Simulation summary

1. MnFeGe (space group Pnma): r2SCAN local magnetic moment on Mn 3.11 Bohr magnetons, local magnetic moment on Fe 2.51 Bohr magnetons, local magnetic moment on Ge -0.15 Bohr magnetons
2. MnNbO4 (space group I-4m2): r²SCAN+U average Mn Bader charge 1.86 e, average Nb Bader charge 2.91 e, average O Bader charge -1.19 e
3. SrAg2SnGe (space group I4mm): r2SCAN mean atomic volume 23.5 Å^3/atom
4. KAgCrO4 (space group P21/m): r2SCAN average K Bader charge 0.89 e, average Ag Bader charge 0.75 e, average Cr Bader charge 2.16 e, average O Bader charge -0.95 e
5. CsGaTe2 (space group C2/c): r²SCAN+rVV10 C11 31.3 GPa, C12 17.8 GPa, C13 14.2 GPa, C22 31.2 GPa, C23 14.1 GPa, C33 36.5 GPa
6. La2Au6Al3 (space group R-3c): r2SCAN G 34.7 GPa, Young's modulus (Y) 94.3 GPa, Poisson's ratio 0.36, crystal density 11.5 g/cm³, bulk modulus B 112 GPa, elastic anisotropy (universal index) 0.15
7. BaPt (space group P63/mmc): r2SCAN real permittivity ε′ at 633 nm 2.8, imaginary part of the dielectric function at 633 nm 6.8
8. scheelite-type europium(II) molybdate, 151Eu Mössbauer spectrum: r2SCAN europium isomer shift referenced to EuF3 -10.0 mm/s, eQV_zz(Eu) -7.78 mm/s, principal EFG component Vzz at the Eu site -6.19 ×10²¹ V/m², Eu quadrupolar asymmetry parameter ηQ 0.00
9. Eu2ThH8 (space group Immm): r²SCAN+U mean atomic spin moment of europium including its induced spin density 7 Bohr magnetons
10. CsK3ZnBi2 (space group P63/mmc): r²SCAN+rVV10 shifted to the HSE06 gap refractive index perpendicular to the c axis at 589 nm 2.84, refractive index nc at 589 nm 4.19
11. YSiF7 (space group P21/c): r2SCAN C46 -21.2 GPa
12. Mg6MnN5 (space group P63/mcm): HSE06 theoretical VBM–CBM gap 2.60 eV
13. Li2Tl2NpSe4 (space group C2/m): r²SCAN+rVV10 theoretical VBM–CBM gap 1.02 eV
14. Ba2AgGa4Sn3 (space group P-4m2): r2SCAN Fermi-level DOS projected onto Ba 5d orbitals (per eV per Ba atom) 0.45, Fermi-level DOS projected onto Ag 4d orbitals (per eV per Ag atom) 0.070, Fermi-level DOS projected onto Ga 4s orbitals (per eV per Ga atom) 0.13, Fermi-level DOS projected onto Ga 4p orbitals (per eV per Ga atom) 0.38, Fermi-level DOS projected onto Sn 5s orbitals (per eV per Sn atom) 0.076, Fermi-level DOS projected onto Sn 5p orbitals (per eV per Sn atom) 0.26
15. Nb2RhIr5 (space group Pbam): r2SCAN Fermi-level DOS projected onto Nb 4d orbitals (per eV per Nb atom) 0.18, Fermi-level DOS projected onto Rh 4d orbitals (per eV per Rh atom) 0.34, Fermi-level DOS projected onto Ir 5d orbitals (per eV per Ir atom) 0.32
16. lead metagermanate (space group R-3): r2SCAN average Pb Bader charge 1.41 e, average Ge Bader charge 2.47 e, average O Bader charge -1.29 e